DFT results

formula & symmetry & functional & remark & result \\
\hline
ordered In$_{0.5}$Al$_{0.5}$N & Pmc2$_{1}$ & DFT (PBEsol) & - & lattice constant a 3.297 Å; lattice constant b 5.758 Å; lattice constant c 5.377 Å; density 5.525 g/cm³; mean distance to the nearest neighbour 1.960 Å; shortest distance between two atoms 1.891 Å \\
WTiO$_{4}$ (tungsten titanium oxide) & I$\bar{4}$m2 & MACE-MPA-0 (machine-learned potential) & doubtful: it relaxed to a cell whose proportions differ from the given one's by over 8% & volume 12.7 Å³/atom \\